Simulation summary

Be₄BiP₄Sb₃Sn₄ in #1 by AM05 (remark: doubtful: it includes the strain energy of another functional's geometry) => mixing energy relative to BeSnPBi and BeSnPSb in the Cc structure 1.098 meV atom⁻¹